1. CrV2MoN4 (P-3m1), +2% biaxial strain in the (0001) plane: DFT (LDA) D(E) averaged from about 0.2 eV below to about 0.2 eV above EF 0.414 states/eV per atom
2. CuNi2Ir3 (No. 99): DFT-r2SCAN D(E) averaged from about 0.2 eV below to about 0.2 eV above EF 1.331 states/eV per atom
3. Ca3In2Ge4 (C2/m): DFT-r2SCAN D(E) averaged from about 0.2 eV below to about 0.2 eV above EF 0.126 states/eV per atom
4. Ba2HfNbO6 (Fm-3m), +3% biaxial strain in the (111) plane, other dimensions held: DFT-PBEsol D(E) averaged from about 0.2 eV below to about 0.2 eV above EF 0.243 states/eV per atom, E(ε) − E(0) 29.09 meV atom⁻¹, mean in-plane stress σ∥ (positive = tensile) 10.80 GPa
5. PtNi2Ti (No. 123), +3% equibiaxial strain in (001), other strain components zero: DFT-r2SCAN (remark: doubtful: the average over energy may be far from the value at the Fermi level itself, and can even change the other way) D(E) averaged from about 0.2 eV below to about 0.2 eV above EF 0.437 states/eV per atom
6. Ni3MnSc2 (No. 65): MS-B86bl D(E) averaged from about 0.2 eV below to about 0.2 eV above EF 0.686 states/eV per atom, spin polarisation near the Fermi level -24.30 %, max. atomic spin moment ms 3.688 Bohr magnetons
7. L12 Pt3Ti (No. 221), +0.5% uniaxial deformation along [001]: DFT-PBEsol (remark: doubtful) D(E) averaged from about 0.2 eV below to about 0.2 eV above EF 0.454 states/eV per atom
8. Zn8Si (I4/mmm), on the lattice of Cu8Si: MS-B86bl (remark: doubtful: the k-mesh, or the interpolation on it, may be too coarse) D(E) averaged from about 0.2 eV below to about 0.2 eV above EF 0.231 states/eV per atom